DFT results

r2SCAN+U predicts that the (1-30) face of Ag3Bi2NaNi4O24V6 (space group #2) has a surface energy γ of 0.60 J m⁻².
DFT (PBEsol) predicts that the (112) surface of NdNi2Si2 (space group I4/mmm) (no spin) has a surface energy γ of 1.79 J m⁻².
r2SCAN+rVV10 predicts that the (530) surface of In4GaN5 (space group Cmc21) has a surface energy γ of 1.77 J m⁻².
r2SCAN meta-GGA gives the (0001) face of C4Si3Ti (space group #156) (remark: may be polar) a surface energy γ of 3.08 J m⁻².
r2SCAN+rVV10 predicts that the (01-12) face of LaPtRh3SbTe3Y3 (space group #160) (remark: may be polar) has a surface energy γ of 1.15 J m⁻².
r2SCAN meta-GGA gives the (10-10) surface of Ta2CuZn3 (space group P63/mmc) a surface energy γ of 2.09 J m⁻².
r2SCAN+rVV10 gives the (101) face of ordered In0.5Al0.5P (space group #122) a surface energy γ of 1.21 J m⁻².
r2SCAN meta-GGA predicts that the (116) face of AlAs4CuGeSi (space group #82) has a surface energy γ of 0.86 J m⁻².
r2SCAN meta-GGA gives the (100) face of BiCsSn (space group #62) a surface energy γ of 0.16 J m⁻².
r2SCAN meta-GGA gives the (112) face of MgNiSi (space group #62) (no spin) a surface energy γ of 1.33 J m⁻².
r2SCAN meta-GGA predicts that the (100) surface of Mg2SiTe4 (space group I-4) has a surface energy γ of 0.38 J m⁻².
r2SCAN meta-GGA predicts that the (201) face of Al2As6Ga3Zn (space group #115) has a surface energy γ of 0.76 J m⁻².